Computed values

crystal	symmetry	system	measured	functional	formation energy [eV/atom]
ZrNiAu	I4mm, No. 107	-	-	DFT (r2SCAN)	-0.5
ReNF₄	P1, No. 1	-	-	r2SCAN+rVV10	-1.8
AuVS₂	R3m, No. 160	-	-	DFT (r2SCAN)	-0.8
CeB₆	Pm-3m, No. 221	spin-unpolarized	CeB6 (Pm-3m): formation enthalpy = -351.46 kJ/mol (298 K)	DFT (PBE)	-0.5
YPt₄Si₂	P4₂/mnm, No. 136	-	-	DFT (PBE)	-0.9
CsBa₂NpO₆	Pc, No. 7	spin-unpolarized	-	DFT (r2SCAN)	-2.8
CsNa2Cu3P2	R-3m	-	-	HSEsol	-0.4
K₂BeZnAs₂	Pmmn, No. 59	-	-	r2SCAN+rVV10	-0.6